Computed values

Task: estimate the r2SCAN result for CaAg2 (Imma) (-3% biaxial strain in the (010) plane).
Answer: calculated Eg 0.00 eV

Task: estimate the r2SCAN result for cubic chromium diselenide (CrSe2) (No. 205).
Answer: average volume per atom 19.1 A^3/atom

Task: estimate the HSE06 result for orthorhombic Sn2Pb2CGe3 (No. 25).
Answer: average volume per atom 26.5 A^3/atom

Q: What does PBEsol give for tetragonal Ta4RuCo (No. 97) (remark: without LO-TO splitting)?
A: The highest Γ-point phonon frequency is 316 cm^-1.